Calculations on Al5AsTe3Se in Imm2 with PBEsol (remark: doubtful: the cell and its end members may not have kept one structure) yield an energy of mixing ΔE_mix (reference states: Al5AsSe4 and Al5AsTe4, both in space group Immm) of 13.22 meV per atom.
With r2SCAN, we obtain for Al5AsTe2Se2 in Immm (remark: doubtful: the cell and its end members may not have kept one structure) an energy of mixing ΔE_mix (reference states: Al5AsSe4 and Al5AsTe4, both in space group Immm) of 13.30 meV per atom.